Calculated properties

formula  space group  system  functional  result
Cu3AsS4  Pmn21  at 300 K  r²SCAN  lattice thermal conductivity along the a axis within a single 100 nm grain 2.4 W m⁻¹ K⁻¹; single-grain lattice thermal conductivity κl (b axis, 100 nm grain) 2.2 W m⁻¹ K⁻¹; single-grain lattice thermal conductivity κl (c axis, 100 nm grain) 2.6 W m⁻¹ K⁻¹
permingeatite (Cu3SbSe4)  -  -  r²SCAN  temperature derivative of thermal pressure in the a direction at 300 K 2.1 MPa/K; thermal pressure coefficient along the b axis at 300 K 2.1 MPa/K; thermal pressure slope ∂Pth/∂T along c at 300 K 2.1 MPa/K